Computed values

r2SCAN run on Sc2Zr2BiAs (space group I4mm) finished: nearest neighbours (Sc–As) = 2.79 Å, nearest neighbours (Zr–Zr) = 2.90 Å, nearest neighbours (Sc–Bi) = 2.96 Å
r2SCAN run on W3Ru3Pt2 (space group Pmmm) finished: nearest neighbours (W–Ru) = 2.71 Å, nearest neighbours (Ru–Pt) = 2.72 Å, nearest neighbours (W–Pt) = 2.76 Å
r2SCAN run on MgPd4Au (space group Cmmm) finished: nearest neighbours (Pd–Pd) = 2.77 Å, nearest neighbours (Mg–Pd) = 2.79 Å, nearest neighbours (Pd–Au) = 2.79 Å
r2SCAN+U run on CuHgPdO4 (space group Imma) finished: nearest neighbours (Cu–O) = 1.98 Å, nearest neighbours (Pd–O) = 2.01 Å, nearest neighbours (Hg–O) = 2.21 Å
r2SCAN run on ZrTa3Co2 (space group Fmm2) finished: nearest neighbours (Co–Co) = 2.54 Å, nearest neighbours (Ta–Co) = 2.59 Å, nearest neighbours (Zr–Co) = 2.66 Å
r2SCAN run on Sr2Ga3Al4Ge (space group P-4m2) finished: nearest neighbours (Ga–Al) = 2.55 Å, nearest neighbours (Al–Ge) = 2.62 Å, nearest neighbours (Sr–Al) = 3.41 Å
r2SCAN+rVV10 run on HgSnBi2 (space group R-3m) finished: nearest neighbours (Hg–Bi) = 3.09 Å, nearest neighbours (Sn–Bi) = 3.11 Å
r2SCAN run on Sc6AuAs2Se3 (space group C2/m) finished: nearest neighbours (Sc–As) = 2.69 Å, nearest neighbours (Sc–Se) = 2.72 Å, nearest neighbours (Sc–Au) = 2.74 Å